crystal & space group & case & functional & remark & result \\
\hline
HfO2 & Pca21 & Si on Hf's site next to Ti on Hf's site, charge -3, spin 3/2, about C1 symmetry, nucleus: O with 3 Hf at 2.07 to 2.18 Å, 4.56 Å from the atom with the most spin & r²SCAN on HSE06 geometries & a state with opposed spins is lower; the ground state is unsure; the electron may be partly the host's own & ¹⁷O nuclear quadrupole coupling e²Qq/h 1.58 MHz; net spin within the atom's Voronoi cell 0.032 electrons \\
corundum (Al$_2$O$_3$) & - & point defect Ir$_{Al}$, charge -3, spin 1/2, about C1 symmetry, nucleus: O with 3 Al at 1.80 to 1.87 Å and 1 Ir at 2.25 Å, 2.25 Å from the atom with the most spin & DD-PBE0 on HSE06 geometries & this charge is never the stable one; the sign means little, as η is near 1 & ¹⁷O nuclear quadrupole coupling e²Qq/h 1.23 MHz \\
anatase TiO2 & I41/amd & Cr on Ti's site, charge 0, spin 1, about C2v symmetry, nucleus: O with 2 Ti at 1.90 to 1.96 Å and 1 Cr at 1.95 Å, 1.95 Å from the atom with the most spin, mean of 2 alike & r²SCAN on HSE06 geometries & - & ¹⁷O nuclear quadrupole coupling e²Qq/h -2.33 MHz; net spin within the atom's Voronoi cell 0.032 electrons \\
ordered Hf$_{0.5}$Zr$_{0.5}$O$_2$ & Pc, #7 & Al$_{Zr}$–W$_{Hf}$ pair, polar orthorhombic phase, Hf and Zr in alternate (001) planes, charge -2, spin 3/2, about C1 symmetry, nucleus: O with 1 Hf at 2.10 Å, 1 W at 2.10 Å and 1 Zr at 2.11 Å, 2.1 Å from the atom with the most spin & r²SCAN on HSE06 geometries & the sign means little, as η is near 1 & ¹⁷O nuclear quadrupole coupling e²Qq/h -2.05 MHz \\
tetragonal SrTiO$_3$ & - & Na$_{Sr}$–Sc$_{Ti}$ pair, charge -1, spin 1/2, about C1 symmetry, nucleus: O with 2 Ti at 1.90 to 2.08 Å and 2 Sr at 2.64 to 2.67 Å, 2.6 Å from the atom with the most spin & r²SCAN on HSE06 geometries & this charge is never the stable one; some of the distortion may be the host's own & ¹⁷O nuclear quadrupole coupling e²Qq/h -2.24 MHz; net spin within the atom's Voronoi cell 0.128 electrons \\
hexagonal GeO$_2$ & - & F$_{O}$–Hf$_{Ge}$ pair, charge 0, spin 1/2, about C1 symmetry, nucleus: O with 2 Ge at 1.74 to 1.75 Å, 1.75 Å from the atom with the most spin & r²SCAN on HSE06 geometries & this charge is never the stable one & ¹⁷O nuclear quadrupole coupling e²Qq/h -7.27 MHz; net spin within the atom's Voronoi cell 0.082 electrons \\
beta-Ga$_2$O$_3$ & - & N$_{O}$–Li$_{i}$ pair, charge +1, spin 1/2, on the O site with 3 Ga at a mean 1.87 Å, about C1 symmetry, nucleus: O with 3 Ga at 1.81 to 1.94 Å, 2.94 Å from the atom with the most spin & r²SCAN on HSE06 geometries & - & ¹⁷O nuclear quadrupole coupling e²Qq/h 6.14 MHz; net spin within the atom's Voronoi cell 0.028 electrons \\
monoclinic ZrO2 & P21/c & Al on Zr's site next to Ta on Zr's site, charge +1, spin 1/2, about C1 symmetry, nucleus: O with 3 Zr at 2.04 to 2.19 Å, 2.78 Å from the atom with the most spin & r²SCAN on HSE06 geometries & a lower, rearranged state exists & ¹⁷O nuclear quadrupole coupling e²Qq/h 1.08 MHz; net spin within the atom's Voronoi cell 0.052 electrons \\
cassiterite (SnO$_2$) & - & point defect Ag$_{Sn}$, charge 0, spin 1/2, about C2h symmetry, nucleus: O with 1 Ag at 2.03 Å and 2 Sn at 2.07 to 2.09 Å, 2.03 Å from the atom with the most spin, mean of 2 alike & r²SCAN on HSE06 geometries & - & ¹⁷O nuclear quadrupole coupling e²Qq/h 9.06 MHz; net spin within the atom's Voronoi cell 0.033 electrons \\
MgO & Fm$\bar{3}$m, #225 & N$_{O}$–Na$_{Mg}$ pair, charge +3, spin 1/2, about C1 symmetry, nucleus: O with 6 Mg at 1.89 to 2.22 Å, 2.98 Å from the atom with the most spin & r²SCAN on HSE06 geometries & - & ¹⁷O nuclear quadrupole coupling e²Qq/h 0.41 MHz; net spin within the atom's Voronoi cell 0.007 electrons \\
4H-SiC & - & Mg$_{Si}$–O$_{C}$ pair, 4H polytype, charge -1, spin 1/2, on the hexagonal site of C and the quasi-cubic site of Si, about Cs symmetry, nucleus: O with 2 Si at 1.75 Å and 1 Mg at 2.05 Å, part of the defect, 2.59 Å from the atom with the most spin & r²SCAN on HSE06 geometries & - & ¹⁷O nuclear quadrupole coupling e²Qq/h -4.72 MHz; net spin within the atom's Voronoi cell 0.031 electrons \\
zircon-type ZrSiO$_4$ & - & H$_{i}$–H$_{i}$ pair, charge -1, spin 1/2, about C1 symmetry, nucleus: O with 1 Si at 1.61 Å and 2 Zr at 2.22 to 2.23 Å, 2.23 Å from the atom with the most spin & DD-PBE0 on HSE06 geometries & this charge is never the stable one; the sign means little, as η is near 1 & ¹⁷O nuclear quadrupole coupling e²Qq/h -2.63 MHz \\
cubic Y2O3 & Ia-3 & Al on Y's site next to Ca on Y's site, charge 0, spin 1/2, on the Y site with 6 O at a mean 2.28 Å and the Y site with 6 O at a mean 2.28 Å, about C1 symmetry, nucleus: O with 4 Y at 2.23 to 2.35 Å, 2.81 Å from the atom with the most spin & r²SCAN on HSE06 geometries & a lower, rearranged state exists & ¹⁷O nuclear quadrupole coupling e²Qq/h 1.06 MHz; net spin within the atom's Voronoi cell 0.060 electrons \\
hafnon (HfSiO$_4$) & - & point defect Sb$_{Hf}$, charge -2, spin 1/2, about D2d symmetry, nucleus: O with 1 Si at 1.65 Å and 2 Hf at 2.08 to 2.21 Å, 4.31 Å from the atom with the most spin, mean of 4 alike & r²SCAN on HSE06 geometries & this charge is never the stable one & ¹⁷O nuclear quadrupole coupling e²Qq/h 2.79 MHz; net spin within the atom's Voronoi cell 0.002 electrons \\